Cd5ZnTe6 (space group I222), Se substituting for Te (next to 3 Cd and 1 Zn), 1 in 12 by DFT-r2SCAN (remark: doubtful: it includes the strain energy of another functional's geometry) → substitution energy -0.31 eV
MoSn5 (space group I4/mcm), (100) surface, 10.7 Å film by DFT-PBEsol → work function 4.44 eV
Au3Ag7 (space group C2/m), (110) surface, 7.8 Å film by OFR2 → density of states within about 0.2 eV of the Fermi level 0.302 states/eV per atom
Cu2AlTeSe2 (space group #36) by MACE-MPA-0 (machine-learned potential) → volume 23.9 Å³ per atom
Tl2PtCl5Br (space group #107), (100) face, 6.9 Å film by HISS → calculated smallest direct gap 3.594 eV
GaAl3N3As (space group #156) by DFT-r2SCAN → volume 13.2 Å³ per atom
CaAlAsO (space group #186) by DFT-PBEsol → electron effective mass 0.31 electron masses
Y3Cu4Zn2 (space group C2/m) by vdW-DF3-opt2 → density of states within about 0.2 eV of the Fermi level 0.719 states/eV per atom